[r²SCAN on HSE06 geometries] hafnium zirconate (Pc), complex formed by a W-for-Hf substitution and an O vacancy, polar orthorhombic phase, Hf and Zr in alternate (001) planes, charge +3, spin 1/2, on the O site with 2 Hf and 2 Zr at a mean 2.19 Å, about C1 symmetry, nucleus: Zr with 7 O at 2.03 to 2.32 Å, 3.4 Å from the atom with the most spin (remark: hardly checked against measurements for such a metal; the isotropic part lacks core polarization; in a test radical the isotropic part was over 25% off the all-electron value): axial ⁹¹Zr hyperfine coupling b (A∥ = a + 2b) = -1.29 MHz
[r²SCAN ΔSCF on r²SCAN+rVV10 geometries] bare Ge(100), with buckled dimers (p(2×2)), C atom (bonded to 2 H and C, and to Ge of the surface; one of 2 alike) of intact adsorbed C2H4, coverage 0.78 per nm²: core-level C 1s binding energy (from the vacuum level of the adsorbate-free surface, calibrated to one measured line) = 288.55 eV
[LDA on r²SCAN+rVV10 geometries] wurtzite Al0.67Sc0.33N(0001) film sandwiched between two Pt(111) electrodes under short-circuit boundary conditions, thickness 8 cation planes, zigzag-ordered alloy, fcc Pt electrode strained to the film, abrupt single-domain model, top-interface electrode layer adjacent to the film made entirely of Nb, polarization oriented away from the top interface (remark: not checked against measurements; an electrode reconstructed): shift of the top interface's electron barrier from the unmodified interface's = -0.93 eV
[LAK with a full core hole on r²SCAN geometries] low-density a-InGaZnO4 (ρ = 5.24 g/cm³), O atom (of a hydroxyl; neighbours Ga at 1.86 Å (which has 4 O), Ga at 1.93 Å (4 O); H at 0.997 Å; 1.0 Å from the defect) at interstitial H (charge +1; as a hydroxyl; nearest metals Ga at 2.4 Å, Ga at 2.5 Å, Zn at 2.9 Å, Zn at 3.1 Å and Ga at 3.2 Å) (remark: such values missed their lab check; a learned potential made the glass): shift of the onset of the O K-edge absorption (relative to the same atom without the defect) = 1.65 eV, shift of the centroid of the O K-edge absorption (relative to the same atom without the defect) = 1.17 eV
[r²SCAN+rVV10] clean Ir(111) surface, Si atom (in a molecule with no bond to the surface; bonded to 3 Cl and Si; one of 2 alike) of intact adsorbed Si2Cl6, adsorbed at a surface density of 0.98 × 10¹⁴ per cm² (remark: at best metastable, as a reacted form is lower): shortest bond length Si-Cl = 2.03 Å, longest bond length Si-Cl = 2.04 Å, bond length Si-Si = 2.36 Å, height above the adsorbate-free surface's top heavy atom = 4.3 Å
[DFT (r2SCAN)] ruthenium metal (P63/mmc), brittle cleavage along a (0001) sheet of Ta solutes occupying Ru lattice sites, Ta coverage 5.26 atoms nm⁻² or 1 per 3 primitive 1×1 cells, no net cell charge, cleavage through a 2.13 Å interlayer gap: traction (at a rigid opening of 2.2 Å) = 7.67 GPa
[r²SCAN+rVV10] ferroelectric o-phase (Pca21) Hf0.5Zr0.5O2 (001) layer between two grounded W (110) contacts, 8 cation planes thick, ordered alloy, bcc W strained to fit the film, abrupt single-domain model, polarization counted from cubic fluorite, polarized from bottom to top, with one added H atom in the bottom electrode, one per 79 Å², neutral cell, planes counted from the interface that the polarization points away from (remark: not checked against measurements): out-of-plane polar cation-anion offset in cation plane 2 = 0.29 Å, out-of-plane polar cation-anion offset in cation plane 3 = 0.31 Å, out-of-plane polar cation-anion offset in cation plane 4 = 0.31 Å, out-of-plane polar cation-anion offset in cation plane 5 = 0.31 Å, out-of-plane polar cation-anion offset in cation plane 6 = 0.32 Å, out-of-plane polar cation-anion offset in cation plane 7 = 0.32 Å
[PBEsol ΔSCF on r²SCAN+rVV10 geometries] clean monoclinic HfO2(-111) slab, S atom (bonded to 2 C, and to Hf of the surface) of intact adsorbed thiophene, adsorbed at a surface density of 0.76 × 10¹⁴ per cm² (remark: not checked against measurements): core-level S 2p3/2 binding-energy shift (relative to S bonded to 2 C in gaseous thiophene) = -0.20 eV